Relaxed structures from a DFT study of these cases:
- a Ga vacancy with added 3 H near the interface of SiO2 on the polar faces of GaN
- a Ga vacancy near the interface of SiO2 on the polar faces of GaN

They can include metastable forms and reference structures, such as a clean host or a free molecule. Learned potentials proposed many of the starting structures, and made any amorphous part.

A periodic cell (Ga78H9N75O73Si33, charge +6), relaxed in r2SCAN:
268
Lattice="11.4786 0 0 -0.4415 11.4701 0 0.483 -0.349 25.1699" pbc="T T T"
N 8.456 7.266 0.416
N 2.277 8.874 0.361
N 4.587 11.152 0.538
N 9.429 4.168 0.643
Ga 7.982 5.409 0.624
N 0.096 6.498 0.631
N 5.402 8.037 0.627
N 6.189 4.902 0.716
N 3.19 5.757 0.667
N 1.888 0.492 0.8
N 10.32 1.211 0.841
N 7.202 1.959 0.829
N 1.011 3.485 0.801
N 10.707 9.598 0.759
N 7.725 10.395 0.802
N 4.099 2.743 0.913
Ga 1.848 7.1 1.149
Ga 10.266 7.771 1.128
Ga 4.041 9.392 1.077
Ga 7.183 8.596 1.204
Ga 1.022 10.127 1.237
Ga 6.743 0.149 1.287
Ga 3.708 0.904 1.276
Ga 11.145 4.769 1.279
Ga 4.955 6.244 1.267
Ga 0.561 1.724 1.44
Ga 8.979 2.429 1.364
Ga 5.868 3.177 1.435
Ga 2.754 4.01 1.364
Ga 9.468 10.922 1.419
N 4.048 9.381 3.119
N 1.858 7.091 3.179
N 10.269 7.827 3.155
N 7.174 8.599 3.217
N 1.003 10.113 3.23
N 6.731 0.177 3.289
N 3.657 0.924 3.288
N 8.943 2.422 3.34
N 2.759 3.984 3.329
N 11.172 4.75 3.26
N 4.94 6.291 3.27
N 0.571 1.7 3.389
N 5.85 3.186 3.372
N 9.425 10.874 3.373
N 8.07 5.511 3.648
Ga 8.541 7.353 3.729
Ga 5.358 8.131 3.693
Ga 9.457 4.174 3.849
Ga 6.252 4.978 3.763
Ga 3.127 5.791 3.799
Ga 0.094 6.555 3.82
Ga 2.322 8.861 3.838
Ga 7.636 10.416 3.835
Ga 1.903 0.404 3.915
Ga 4.074 2.685 3.948
Ga 0.995 3.484 3.943
Ga 10.748 9.579 3.891
Ga 4.524 11.127 3.877
Ga 10.293 1.183 3.987
Ga 7.183 1.935 3.973
Ga 8.085 5.525 5.714
N 5.379 8.119 5.746
N 3.164 5.783 5.829
N 0.076 6.557 5.833
N 2.333 8.863 5.827
N 1.892 0.408 5.909
N 4.099 2.712 5.936
N 0.983 3.483 5.908
N 9.421 4.205 5.885
N 6.256 5.027 5.925
N 8.521 7.371 5.859
N 10.741 9.588 5.887
N 7.625 10.402 5.891
N 4.541 11.14 5.863
N 10.275 1.18 5.972
N 7.162 1.976 5.951
Ga 4.939 6.32 6.007
Ga 7.161 8.609 6.039
Ga 1.851 7.093 6.384
Ga 6.717 0.185 6.523
Ga 3.647 0.912 6.536
Ga 0.588 1.685 6.53
Ga 8.935 2.463 6.538
Ga 2.751 3.977 6.452
Ga 11.145 4.769 6.489
Ga 10.264 7.841 6.514
Ga 4.083 9.38 6.495
Ga 1.013 10.108 6.544
Ga 9.422 10.843 6.522
Ga 5.848 3.261 6.565
H 7.674 5.51 7.899
N 1.875 7.087 8.331
N 2.73 3.965 8.41
N 4.139 9.378 8.415
N 6.738 0.186 8.512
N 3.648 0.91 8.526
N 0.611 1.67 8.548
N 8.914 2.458 8.503
N 11.122 4.772 8.467
N 10.202 7.851 8.512
N 9.43 10.808 8.514
N 5.828 3.315 8.58
N 1.031 10.07 8.572
N 6.856 8.496 8.805
N 7.933 5.516 8.884
N 5.825 8.013 8.872
Ga 10.284 1.182 9.044
Ga 0.111 6.582 9.024
Ga 4.043 2.704 9.121
Ga 0.96 3.485 9.108
Ga 2.838 5.69 9.072
Ga 2.447 8.8 9.06
Ga 1.926 0.363 9.225
Ga 7.157 1.965 9.192
Ga 9.432 4.169 9.186
Ga 7.694 10.6 9.238
Ga 4.532 11.098 9.156
Ga 10.783 9.577 9.298
Ga 8.666 7.211 9.41
Ga 6.364 4.746 9.696
N 3.208 5.744 10.886
N 0.267 6.593 10.897
N 10.305 1.191 10.963
N 4.038 2.726 11.006
H 4.15 6.106 11.015
N 2.607 8.671 10.993
N 7.152 1.971 11.149
N 1.001 3.578 11.131
N 9.437 4.189 11.131
N 7.697 10.376 11.112
N 4.542 11.102 11.135
N 8.583 7.288 11.287
H 1.977 9.39 11.325
N 10.778 9.532 11.328
N 1.898 0.443 11.453
Ga 0.55 1.778 11.463
N 6.256 4.935 11.584
Ga 4.307 9.268 11.634
Ga 11.175 4.913 11.668
Ga 9.445 10.914 11.72
Ga 6.766 0.168 11.794
Ga 3.764 0.995 11.846
Ga 8.966 2.395 11.755
Ga 2.826 4.008 11.802
Ga 1.965 7.021 11.793
Ga 10.433 7.655 11.832
N 5.593 7.98 11.787
Ga 8.175 5.441 11.886
Ga 5.727 3.042 11.96
Ga 7.351 8.663 12.046
Ga 0.514 10.534 12.584
Ga 5.545 6.41 12.774
O 10.652 6.076 13.12
O 10.85 -0.115 13.347
O 4.882 1.938 13.275
H 2.878 4.21 13.309
H 1.958 6.738 13.285
O 8.989 1.731 13.419
O 6.224 11.151 13.48
O 1.577 9.518 13.574
O 8.2 5.393 13.658
O 7.694 8.975 13.79
O 4.891 6.122 14.342
Si 9.821 0.762 14.405
Si 9.657 5.558 14.364
Si 7.085 10.293 14.553
Si 4.953 2.369 14.908
O 6.089 3.548 14.894
O 10.161 4.129 14.885
O 3.496 10.599 14.941
O 3.176 8.009 15.044
Si 2.38 9.417 15.011
O 8.389 11.148 15.043
O 3.491 2.911 15.295
O 10.704 1.599 15.432
O 9.684 6.736 15.439
Si 3.863 6.623 15.52
O 2.722 5.467 15.553
O 0.98 3.468 15.741
O 5.996 10.095 15.734
O 5.413 1.113 15.779
Si 10.904 3.134 15.96
Si 4.67 11 16.02
Si 2.485 3.942 16.062
O 7.344 5.799 16.07
Si 6.747 4.275 16.227
O 1.394 9.592 16.238
Si 8.497 6.87 16.545
O 8.129 8.44 16.681
O 7.869 3.256 16.761
O 4.641 6.797 16.933
O 10.397 9.844 16.857
O 5.546 4.398 17.299
O 10.31 3.253 17.46
Si 0.396 9.583 17.508
Si 8.932 9.589 17.524
O 4.113 10.75 17.498
O 2.706 3.885 17.626
O 7.963 10.862 17.723
O 9.068 6.39 17.966
Si 8.796 3.099 18.1
Si 5.216 5.786 18.105
O 0.501 8.149 18.266
O 0.811 10.79 18.516
O 8.542 1.703 18.84
O 6.58 6.246 18.868
Si 4.754 -0.172 19.023
Si 7.893 0.233 19.029
Si 2.653 4.71 19.012
O 1.404 5.735 19.032
O 9.318 9.117 19.027
O 6.299 0.274 19.143
O 3.863 1.171 19.234
O 8.391 4.241 19.18
O 4.052 5.522 19.177
Si 8.137 5.841 19.177
Si 1 7.227 19.509
O 3.88 10.074 20.01
Si 1.075 -0.272 20.087
O 2.541 3.54 20.087
O 2.343 7.872 20.143
Si 3.006 2.021 20.33
Si 9.335 10.048 20.364
O 8.001 10.955 20.371
O 1.623 1.187 20.49
O 10.549 11.102 20.458
O 8.634 6.51 20.551
O 11.279 7.08 20.62
Si 2.779 9.252 20.866
O 1.431 10.134 21
Si 9.829 7.328 21.267
O 9.488 8.895 21.477
O 3.978 2.216 21.615
O 5.344 0.039 22.241
O 3.202 8.871 22.407
Si 4.844 1.476 22.72
O 9.741 6.773 22.84
O 11.081 4.557 23.438
O 5.701 8.974 23.36
O 6.093 2.206 23.491
O 9.753 2.188 23.523
O 4.856 4.401 23.476
O 2.292 5.084 23.501
O 1.026 7.703 23.492
O 7.012 6.58 23.589
O 1.147 1.261 23.709
O 4.312 6.877 23.738
Si 2.227 8.734 23.69
Ga 5.606 10.718 23.67
O 7.776 -0.182 23.795
Ga 6.543 3.952 23.85
O 8.372 4.415 23.805
Ga 0.718 5.933 23.797
Si 8.546 7.157 23.833
O 8.259 8.712 23.759
O 1.632 10.247 23.814
O 9.927 10.659 23.779
O 3.735 1.046 23.907
Ga 10.892 0.892 23.999
Si 9.862 3.704 23.957
Si 3.747 5.383 24.014
Si 5.745 7.56 23.996
Si 2.331 0.319 24.195
Si 8.445 10.234 24.184
H 1.505 3.067 24.945
H 11.136 9.384 24.911
H 7.66 1.564 24.97
H 4.626 2.408 25.064

A periodic cell (Ga78H9N75O73Si33, charge +1, net moment 1 μB), relaxed in HSE06:
268
Lattice="11.4786 0 0 -0.4415 11.4701 0 0.483 -0.349 25.1699" pbc="T T T"
N 2.302 8.858 0.438
N 8.457 7.214 0.509
N 4.592 11.124 0.605
N 9.38 4.193 0.701
N 6.246 4.891 0.746
N 3.222 5.742 0.713
N 0.116 6.489 0.714
N 5.41 8.021 0.689
N 1.885 0.469 0.848
N 1.006 3.478 0.848
N 10.707 9.572 0.823
N 10.311 1.2 0.906
N 7.196 1.938 0.897
N 7.72 10.361 0.851
N 4.108 2.732 0.962
Ga 1.877 7.071 1.248
Ga 10.253 7.745 1.242
Ga 4.071 9.358 1.204
Ga 3.715 0.894 1.336
Ga 8.012 5.442 1.251
Ga 7.198 8.556 1.314
Ga 1.025 10.099 1.304
Ga 6.758 0.126 1.369
Ga 8.975 2.443 1.429
Ga 2.76 4.003 1.423
Ga 11.12 4.75 1.354
Ga 4.995 6.211 1.36
Ga 0.561 1.713 1.491
Ga 5.876 3.195 1.516
Ga 9.456 10.901 1.483
N 8.056 5.503 3.248
N 1.889 7.053 3.236
N 10.248 7.785 3.238
N 4.085 9.328 3.216
N 6.75 0.134 3.334
N 3.671 0.903 3.323
N 11.141 4.732 3.317
N 4.979 6.263 3.31
N 7.186 8.545 3.276
N 1.014 10.08 3.271
N 0.579 1.686 3.416
N 8.948 2.448 3.387
N 5.862 3.198 3.433
N 2.759 3.983 3.361
N 9.417 10.856 3.41
Ga 1.907 0.385 3.949
Ga 3.202 5.776 3.921
Ga 0.114 6.531 3.889
Ga 8.507 7.266 3.914
Ga 5.409 8.058 3.891
Ga 2.334 8.821 3.9
Ga 10.737 9.549 3.932
Ga 7.635 10.332 3.943
Ga 4.542 11.098 3.927
Ga 10.285 1.18 4.011
Ga 7.187 1.911 3.997
Ga 4.077 2.689 3.987
Ga 0.993 3.482 3.984
Ga 9.37 4.249 3.951
Ga 6.315 5.001 3.955
N 1.893 0.383 5.912
N 7.17 1.922 5.941
N 4.072 2.701 5.947
N 0.989 3.466 5.921
N 9.363 4.253 5.91
N 6.303 5.003 5.91
N 3.21 5.763 5.873
N 0.119 6.527 5.872
N 8.504 7.279 5.885
N 5.422 8.052 5.894
N 2.332 8.826 5.867
N 10.741 9.561 5.894
N 7.635 10.339 5.905
N 4.546 11.107 5.897
N 10.283 1.171 5.964
Ga 6.754 0.136 6.546
Ga 3.647 0.9 6.535
Ga 0.592 1.676 6.549
Ga 8.936 2.459 6.523
Ga 5.854 3.22 6.54
Ga 2.739 3.995 6.539
Ga 11.141 4.735 6.516
Ga 4.968 6.258 6.497
Ga 1.896 7.039 6.486
Ga 10.267 7.795 6.522
Ga 7.198 8.561 6.498
Ga 4.097 9.325 6.477
Ga 9.414 10.829 6.527
Ga 8.046 5.515 6.576
Ga 1.008 10.084 6.554
N 1.919 7.036 8.426
N 3.951 9.482 8.432
N 6.771 0.143 8.518
N 3.639 0.907 8.498
N 0.608 1.667 8.513
N 8.919 2.459 8.457
N 5.839 3.235 8.499
N 2.703 4.001 8.49
N 11.132 4.715 8.466
N 4.936 6.173 8.472
N 10.249 7.801 8.487
N 7.282 8.609 8.477
N 1.006 10.092 8.544
N 9.441 10.821 8.486
N 8.016 5.52 8.554
H 5.093 7.129 8.768
H 6.33 8.424 8.771
Ga 10.274 1.183 9.002
Ga 0.141 6.515 8.991
Ga 7.167 1.959 9.121
Ga 4.044 2.735 9.056
Ga 9.367 4.224 9.117
Ga 4.565 11.189 9.142
Ga 1.903 0.397 9.22
Ga 0.962 3.454 9.176
Ga 3.164 5.745 9.187
Ga 8.517 7.273 9.207
Ga 2.281 8.771 9.155
Ga 10.737 9.545 9.203
Ga 7.699 10.39 9.177
Ga 6.272 4.972 9.252
H 5.586 7.897 10.503
N 10.235 1.185 10.879
N 3.986 2.757 10.941
N 0.225 6.52 10.858
N 7.125 1.952 11.072
N 9.351 4.212 11.056
N 3.234 5.766 11.11
N 2.383 8.792 11.087
N 7.747 10.363 11.123
N 4.542 11.15 11.109
N 0.891 3.43 11.202
N 8.503 7.277 11.179
N 10.792 9.484 11.246
N 1.932 0.405 11.279
N 6.21 4.957 11.262
N 5.491 8.047 11.507
Ga 4.106 9.366 11.515
Ga 8.926 2.419 11.65
Ga 11.098 4.844 11.601
Ga 6.811 0.162 11.714
Ga 3.744 1.054 11.745
Ga 0.433 1.575 11.697
Ga 5.719 3.107 11.725
Ga 10.355 7.591 11.674
Ga 9.55 10.917 11.68
Ga 2.706 3.987 11.787
Ga 8.02 5.448 11.776
Ga 1.89 6.992 11.788
Ga 1.092 10.037 11.92
Ga 7.342 8.638 11.978
Ga 4.891 6.193 12.068
O 10.615 6.058 13.044
O 10.956 0.341 13.173
O 4.879 2.048 13.202
H 2.732 3.941 13.317
H 1.671 6.933 13.3
O 8.943 2.001 13.408
O 6.192 11.251 13.435
O 8.186 5.314 13.559
O 1.515 9.761 13.647
O 7.484 8.957 13.749
O 4.788 6.301 13.869
Si 9.827 0.954 14.248
Si 9.604 5.587 14.251
Si 7.089 10.375 14.439
Si 4.951 2.429 14.814
O 8.493 11.169 14.755
O 6.061 3.625 14.881
O 3.167 8.061 14.907
O 10.158 4.259 14.953
Si 2.393 9.48 14.957
O 3.558 10.618 14.977
Si 3.908 6.652 15.18
O 3.502 2.928 15.317
O 9.615 6.826 15.285
O 10.592 1.699 15.45
O 2.776 5.488 15.366
O 5.411 1.195 15.731
O 0.979 3.498 15.708
O 6.112 10.26 15.733
Si 10.89 3.216 15.944
Si 2.485 4.014 15.96
O 7.362 5.836 16.031
Si 4.735 11.08 15.996
Si 6.772 4.31 16.175
O 1.517 9.55 16.293
Si 8.511 6.932 16.452
O 4.76 6.778 16.585
O 7.899 3.296 16.714
O 8.182 8.507 16.679
O 10.493 9.846 16.859
O 5.615 4.436 17.303
O 10.338 3.348 17.472
O 2.644 4.079 17.54
Si 0.486 9.574 17.511
Si 9.021 9.632 17.506
O 4.232 10.812 17.502
O 8.115 10.957 17.694
Si 5.265 5.915 17.887
O 9.107 6.443 17.869
Si 8.813 3.192 18.057
O 0.531 8.151 18.301
O 0.899 10.78 18.525
O 6.602 6.407 18.703
O 8.571 1.805 18.823
Si 2.743 4.842 18.942
Si 4.882 -0.186 19.038
Si 8.013 0.302 19
O 4.066 5.783 18.952
O 9.381 9.183 19.023
O 8.355 4.345 19.107
Si 8.136 5.951 19.073
O 6.426 0.256 19.155
O 1.456 5.784 19.198
O 4.001 1.15 19.301
Si 0.995 7.283 19.592
O 2.881 3.637 19.984
O 4.029 10.033 20.008
Si 1.193 -0.16 20.056
O 2.277 8.022 20.236
O 1.648 1.375 20.286
Si 3.12 2.081 20.302
O 8.155 11.071 20.345
Si 9.434 10.094 20.367
O 8.607 6.611 20.458
O 10.697 11.088 20.488
O 11.237 7.128 20.649
Si 2.872 9.354 20.932
O 1.678 10.435 21.04
Si 9.775 7.358 21.294
O 9.481 8.94 21.481
O 3.947 2.186 21.682
O 5.361 0.05 22.337
O 3.245 8.922 22.46
Si 4.831 1.479 22.809
O 9.66 6.755 22.821
O 5.73 8.961 23.414
O 4.934 4.497 23.494
O 11.064 4.593 23.544
O 1.132 7.645 23.519
O 9.782 2.234 23.622
O 6.033 2.251 23.583
O 8.369 4.423 23.644
O 2.336 5.043 23.562
O 1.124 1.184 23.741
O 6.975 6.566 23.657
O 7.79 -0.246 23.826
O 4.275 6.922 23.811
O 8.315 8.636 23.839
Si 2.298 8.698 23.774
Ga 5.607 10.701 23.771
O 9.911 10.652 23.842
Ga 0.771 5.895 23.917
Si 8.529 7.051 23.935
O 1.655 10.197 23.877
O 3.706 1.024 23.958
Si 9.796 3.772 24.044
Ga 6.607 4.011 23.956
Ga 10.856 0.895 24.094
Si 3.784 5.39 24.083
Si 5.739 7.561 24.086
Si 2.316 0.275 24.258
Si 8.447 10.167 24.251
H 7.651 1.558 25.042
H 1.497 3.073 24.996
H 11.134 9.346 24.978
H 4.677 2.403 25.118

A periodic cell (Ga78H9N75O73Si33), relaxed in HSE06:
268
Lattice="11.4786 0 0 -0.4415 11.4701 0 0.483 -0.349 25.1699" pbc="T T T"
N 2.301 8.862 0.44
N 8.455 7.218 0.511
N 4.59 11.127 0.611
N 9.377 4.197 0.702
N 6.244 4.893 0.747
N 3.22 5.745 0.717
N 0.113 6.493 0.718
N 5.408 8.023 0.694
N 1.884 0.474 0.847
N 10.705 9.577 0.825
N 10.307 1.203 0.908
N 7.193 1.94 0.9
N 1.004 3.482 0.851
N 7.717 10.363 0.851
N 4.105 2.736 0.964
Ga 4.069 9.361 1.217
Ga 3.712 0.898 1.347
Ga 8.009 5.446 1.262
Ga 1.875 7.074 1.259
Ga 10.25 7.749 1.253
Ga 7.195 8.559 1.325
Ga 1.023 10.103 1.311
Ga 6.756 0.128 1.382
Ga 8.972 2.447 1.437
Ga 2.757 4.008 1.433
Ga 11.117 4.753 1.362
Ga 4.993 6.213 1.371
Ga 0.558 1.717 1.496
Ga 5.873 3.198 1.524
Ga 9.451 10.903 1.491
N 1.888 7.056 3.241
N 10.243 7.787 3.241
N 4.082 9.33 3.22
N 6.747 0.135 3.34
N 3.667 0.907 3.325
N 11.138 4.735 3.319
N 8.052 5.507 3.253
N 4.978 6.267 3.314
N 7.182 8.547 3.28
N 1.01 10.084 3.272
N 0.574 1.69 3.416
N 8.944 2.451 3.388
N 5.86 3.202 3.436
N 2.757 3.989 3.365
N 9.41 10.858 3.413
Ga 3.203 5.781 3.939
Ga 0.111 6.534 3.9
Ga 8.501 7.27 3.931
Ga 5.405 8.061 3.911
Ga 2.331 8.826 3.912
Ga 10.732 9.552 3.941
Ga 4.537 11.101 3.941
Ga 1.903 0.389 3.958
Ga 10.281 1.183 4.02
Ga 7.184 1.913 4.006
Ga 4.075 2.694 3.998
Ga 0.99 3.486 3.993
Ga 9.367 4.252 3.962
Ga 6.31 5.006 3.974
Ga 7.629 10.33 3.962
N 1.886 0.389 5.911
N 7.167 1.923 5.942
N 4.069 2.707 5.947
N 0.988 3.47 5.923
N 9.361 4.254 5.912
N 6.298 5.009 5.921
N 3.215 5.77 5.884
N 0.117 6.529 5.872
N 8.496 7.283 5.895
N 5.411 8.061 5.899
N 2.325 8.834 5.869
N 10.734 9.563 5.893
N 7.626 10.331 5.917
N 4.537 11.114 5.9
N 10.277 1.171 5.964
Ga 3.64 0.908 6.547
Ga 8.932 2.459 6.535
Ga 11.139 4.738 6.527
Ga 4.971 6.274 6.538
Ga 1.896 7.045 6.497
Ga 10.263 7.797 6.534
Ga 7.18 8.555 6.538
Ga 4.083 9.338 6.498
Ga 9.406 10.828 6.539
Ga 6.747 0.136 6.56
Ga 0.586 1.68 6.561
Ga 5.851 3.222 6.554
Ga 2.738 4.001 6.553
Ga 8.044 5.516 6.593
Ga 0.998 10.091 6.565
N 1.927 7.046 8.426
N 6.759 0.134 8.516
N 3.628 0.918 8.496
N 0.6 1.67 8.514
N 8.917 2.454 8.461
N 5.841 3.218 8.5
N 2.701 4.004 8.492
N 11.135 4.716 8.469
N 4.95 6.15 8.497
N 10.267 7.799 8.487
N 7.305 8.591 8.501
N 4.008 9.427 8.455
N 0.995 10.101 8.538
N 9.436 10.821 8.486
N 8.024 5.512 8.557
H 4.691 8.773 8.816
Ga 10.269 1.178 9.014
Ga 0.155 6.518 9
H 5.164 7.032 8.951
H 6.436 8.346 8.964
Ga 7.163 1.944 9.132
Ga 4.04 2.735 9.066
Ga 9.37 4.22 9.129
Ga 2.281 8.798 9.149
Ga 4.538 11.184 9.138
Ga 1.898 0.4 9.225
Ga 0.963 3.455 9.188
Ga 3.169 5.748 9.201
Ga 8.543 7.263 9.227
Ga 10.738 9.549 9.21
Ga 7.693 10.382 9.187
Ga 6.281 4.949 9.271
N 10.233 1.177 10.888
N 3.987 2.754 10.948
N 0.226 6.52 10.863
N 7.125 1.947 11.076
N 9.357 4.205 11.062
N 3.232 5.758 11.112
N 2.39 8.801 11.069
N 7.746 10.363 11.117
N 4.534 11.137 11.094
N 0.894 3.425 11.203
N 8.52 7.268 11.185
N 10.8 9.487 11.245
N 1.929 0.404 11.275
N 6.221 4.944 11.261
N 5.499 8.039 11.411
Ga 4.179 9.289 11.472
Ga 11.104 4.843 11.602
Ga 6.796 0.145 11.697
Ga 3.752 1.036 11.727
Ga 0.432 1.568 11.7
Ga 8.922 2.413 11.656
Ga 5.72 3.113 11.731
Ga 10.355 7.596 11.676
Ga 9.539 10.901 11.686
Ga 2.716 3.996 11.797
Ga 8.021 5.45 11.777
Ga 1.905 7.006 11.776
Ga 7.247 8.609 11.923
Ga 1.117 10.026 11.911
Ga 4.929 6.295 11.995
O 10.638 6.04 13.057
O 10.959 0.341 13.179
O 4.883 2.051 13.206
H 2.695 3.91 13.325
H 1.668 6.956 13.287
O 6.669 -0.158 13.44
O 8.972 2.027 13.423
O 8.204 5.296 13.564
O 7.527 8.993 13.695
O 1.5 9.76 13.656
O 4.773 6.253 13.832
Si 9.838 0.958 14.252
Si 9.619 5.579 14.251
Si 7.11 10.384 14.407
Si 4.963 2.42 14.812
O 8.505 11.181 14.776
O 6.08 3.611 14.89
O 3.182 8.053 14.902
Si 2.402 9.467 14.943
O 10.165 4.265 14.988
O 3.558 10.613 14.981
Si 3.922 6.636 15.14
O 3.52 2.926 15.331
O 9.623 6.826 15.281
O 2.775 5.489 15.369
O 10.604 1.694 15.464
O 5.416 1.186 15.736
O 0.991 3.487 15.718
O 6.126 10.248 15.704
Si 10.903 3.209 15.955
Si 2.496 4.013 15.954
O 7.374 5.828 16.038
Si 4.753 11.066 15.979
Si 6.787 4.301 16.175
O 1.533 9.526 16.293
Si 8.522 6.929 16.446
O 4.776 6.759 16.557
O 7.917 3.291 16.723
O 8.19 8.502 16.682
O 10.504 9.844 16.862
O 5.635 4.426 17.311
O 10.356 3.337 17.491
O 2.65 4.079 17.538
Si 0.5 9.563 17.503
Si 9.028 9.63 17.501
O 4.267 10.793 17.496
O 8.124 10.956 17.699
Si 5.277 5.914 17.866
O 9.119 6.442 17.868
Si 8.828 3.191 18.065
O 0.534 8.145 18.306
O 0.918 10.77 18.52
O 6.609 6.409 18.696
O 8.578 1.806 18.837
Si 2.76 4.844 18.934
O 4.078 5.792 18.937
Si 4.897 -0.196 19.027
Si 8.024 0.301 19.005
O 9.387 9.181 19.02
O 8.367 4.346 19.113
Si 8.142 5.953 19.067
O 6.437 0.251 19.17
O 1.47 5.781 19.21
O 4.012 1.141 19.286
Si 1.001 7.279 19.595
Si 1.207 -0.161 20.045
O 2.907 3.637 19.976
O 4.038 10.03 20.007
O 2.279 8.024 20.241
O 1.66 1.376 20.268
Si 3.136 2.078 20.284
Si 9.448 10.093 20.362
O 8.17 11.071 20.35
O 8.611 6.615 20.455
O 10.711 11.087 20.477
O 11.243 7.119 20.653
Si 2.879 9.357 20.933
O 1.689 10.442 21.039
Si 9.78 7.356 21.294
O 9.498 8.941 21.479
O 3.961 2.176 21.667
O 5.357 0.042 22.349
O 3.247 8.922 22.462
Si 4.833 1.477 22.809
O 9.657 6.757 22.822
O 5.73 8.963 23.421
O 4.93 4.495 23.501
O 11.061 4.601 23.547
O 1.133 7.65 23.52
O 9.787 2.24 23.62
O 6.036 2.251 23.576
O 8.365 4.42 23.642
O 2.335 5.048 23.566
O 1.12 1.184 23.739
O 6.975 6.57 23.661
O 7.788 -0.243 23.824
O 4.276 6.921 23.813
O 8.317 8.641 23.834
Si 2.3 8.702 23.778
Ga 5.604 10.701 23.788
O 9.908 10.657 23.841
Ga 0.77 5.901 23.926
Si 8.529 7.057 23.939
O 1.661 10.203 23.874
O 3.699 1.038 23.953
Si 9.793 3.777 24.048
Ga 6.605 4.012 23.963
Ga 10.854 0.898 24.102
Si 3.782 5.392 24.091
Si 5.738 7.563 24.095
Si 2.315 0.281 24.259
Si 8.444 10.171 24.254
H 7.647 1.558 25.046
H 1.496 3.078 24.999
H 11.13 9.349 24.98
H 4.67 2.407 25.121
